DFT results

wurtzite GaN (P63mc), In on Ga's site next to Mn on Ga's site, charge +2, spin 1, about C1 symmetry, nucleus: Ga with 4 N at 1.92 to 2.04 Å, 3.24 Å from the atom with the most spin, mean of 2 alike / hybrid DFT (HSE06) / ⁶⁹Ga quadrupolar coupling constant CQ: 33.1 MHz / electric field gradient asymmetry parameter: 0.11 / ∫(ρ↑ − ρ↓) dV over the atom's Voronoi cell: 0.008 electrons / s-projected spin magnetization within the atom's PAW sphere: 0.003 electrons / integrated p spin density inside the atomic PAW sphere: 0.006 electrons